First-principles data

formula; system; theory; remark; result
amorphous In-Zn mixed oxide with a molar In-to-Zn ratio of 2:1; "In atom (bonded to 5 O; 3.00 Å from the defect) at an O vacancy (charge 0; the missing O was bonded to 3 In and 1 Zn; nearest metals In at 1.7 Å, Zn at 1.8 Å, In at 2.2 Å, In at 3.0 Å and In at 3.3 Å)"; r²SCAN; "such values missed their lab check, which had only other elements; a learned potential made the glass; it may ionize in a larger cell"; "¹¹⁵In C_Q -334 MHz; asymmetry ηQ of the quadrupole coupling tensor 0.84"
a-SiO2 (4.1 OH/nm²); "reaction O-H* + Hf(MeCp)2Me(OMe) → O-Hf(MeCp)2(OMe)* + CH4 (Hf(MeCp)2Me(OMe) = methoxo(methyl)bis(methylcyclopentadienyl)hafnium) at a full inhibitor layer of acetic acid (bound by AcOH + OH* → C2H3O2* + H2O; 3.4 per nm²), less one molecule per cell,, 1.45 nm² periodic slab, gas held at 10 Pa"; transition-state theory on HSE06-D3(BJ)//r2SCAN+rVV10; "not checked against measurements; one patch of a glass that a learned potential made; the slab has a lower form; with estimated vibrations"; "base-10 logarithm of the per-site net rate in s⁻¹ at 150 °C, assuming no competing reactions -2.2; base-10 logarithm of the per-site net rate in s⁻¹ at 250 °C, assuming no competing reactions -2.2; base-10 logarithm of the per-site net rate in s⁻¹ at 350 °C, assuming no competing reactions -2.1"
a-InGaZnO (In:Ga:Zn = 2:2:1); "O atom (bonded to 2 In and 2 Zn; 2.90 Å from the defect) at interstitial H (charge -1; as H on metal; nearest metals In at 1.7 Å, Ga at 2.5 Å, Ga at 2.6 Å, Zn at 3.2 Å and Ga at 3.3 Å)"; r²SCAN; "such values missed their lab check; a learned potential made the glass; usually not the lowest form at this charge; includes a lasting rearrangement of the glass"; "C_Q(¹⁷O) 1.12 MHz; asymmetry ηQ of the quadrupole coupling tensor 0.80"
4H-SiC (P63mc) with a substitutional Ge concentration of 1.0×10²¹/cm³ (2.08% of Si lattice sites); dopants: neutral and periodic, site: hexagonal, neighbors: 4 C, lattice: undoped r2SCAN, site symmetry: 3m, SOC: off; HSE06 on r2SCAN geometries; "not checked against measurements; another form is close in energy, and other methods may prefer it"; "number of free carriers per dopant atom in the host bands 0.00; computed doped-supercell band gap (filled to empty bands, sampled k-points) 3.135 eV"
low-density amorphous InGaZnO4 (4.75 g/cm³); In atom (bonded to 5 O at 2.04 to 2.27 Å), quenched sample no. 3, free of defects; LAK on r2SCAN geometries; "such values missed their lab check, which had only other elements; a learned potential made the glass"; ¹¹⁵In C_Q -138 MHz
AlH3Cl(ads) → AlH3(ads) + Cl(ads) on the Ru(0001) surface; -; optB88-vdW//rev-vdW-DF2; this method puts whole depositions too far uphill; reaction energy with each species adsorbed separately 0.34 eV
pseudomorphic In0.5Al0.5As/In0.5Ga0.5As(001); mean line of the regular In atoms inside the In0.5Ga0.5As in a stack; HSE06 ΔSCF; "one small model of the interface; the alloy is an ordered stand-in"; In 3d BE shift with respect to InCl3 vapour (energy zero: In0.5Ga0.5As valence band maximum for the solid, vacuum level for the vapour) -9.51 eV
gaseous SiH3(StBu)⁻; doublet, anion of: (tert-butanethiolato)silane; ωB97X-D3(BJ); the ion is at best metastable; maximum H–Si–S valence angle 161 deg